PET-OMat-S+D3(BJ) (machine-learned potential) gives SrLi2GeS2Se2 (C2, no. 5) (+1% biaxial strain in the (001) plane) an energy relative to the unstrained cell of 1.116 meV/atom and a mean in-plane stress, positive in tension of 0.804 GPa.
SG4 predicts that Ti3Nb2Zn (Cmmm, no. 65) has a density of states within about 0.2 eV of the Fermi level of 1.346 states/eV per atom.
r2SCAN gives CaGaAlSe2S2 (P21, no. 4) a volume of 24.5 Å³/atom.
r2SCAN+rVV10 gives NbRuCo2 (P4/mmm, no. 123) (+3% shear strain between [001] and [110]) a density of states within about 0.2 eV of the Fermi level of 0.933 states/eV per atom, a mean Fermi velocity of 3.476 10⁵ m/s, an energy relative to the unstrained cell of 6.232 meV/atom and a shear stress of 5.276 GPa.
PBEsol predicts that Sr2Pd2FeRuGe4 (C222, no. 21) has a formation energy of -0.57 eV/atom.
PET-OMat-S (machine-learned potential) gives MoP4 (C2/m, no. 12) a volume of 16.4 Å³/atom.
r2SCAN gives MgIn2Se4 (Fd-3m, no. 227) a formation energy of -0.91 eV/atom.
PET-OMAD-S (machine-learned potential) gives ordered AlP0.25As0.75 (R3m, no. 160) (at 6 GPa) a mean lattice thermal conductivity at 300 K of 34.79 W/(m K), a lattice thermal conductivity across the c axis at 300 K of 38.71 W/(m K) and a mean lattice thermal conductivity at 300 K with a single isotope of each element of 34.79 W/(m K).
r2SCAN gives brownmillerite Sr2In2O5 (Ima2, no. 46) (+1.2% biaxial strain in the (100) plane) an energy relative to the unstrained cell of 2.277 meV/atom and a mean in-plane stress, positive in tension of 1.933 GPa.
HISS gives Zr6PtCu (Pm-3, no. 200) a volume of 20.2 Å³/atom.
r2SCAN predicts that ZrTiNbN3 (P312, no. 149) has a density of states within about 0.4 eV of the Fermi level of 0.518 states/eV per atom.
PBEsol gives Sc4Al3GaO12 (P-1, no. 2) a bulk modulus of 214 GPa.